DFT results

Formula; Symmetry; Functional; E_form [eV atom⁻¹]
trigonal Ga2V3TiC2; P3m1, #156; DFT (r2SCAN); -0.7
tetragonal Pt8Sc; I4/mmm, #139; r2SCAN+rVV10; -0.5
Ag8Cd15Al8SnS32; I-4; r2SCANh; -0.9
tetragonal TaZn7Hg24Se32; I-42m, #121; r2SCAN+rVV10; -0.3